Calculated properties

Task: estimate the PBEsol result for a (100)-oriented surface of tetragonal Ir8Pd intermetallic (I4/mmm) (8.1-Å-thick slab).
Answer: electron work function 5.02 eV

Task: estimate the r²SCAN result for the (10-10) surface of NbCrP (P-62m) (5.5 Å film) (remark: doubtful).
Answer: electron work function 4.06 eV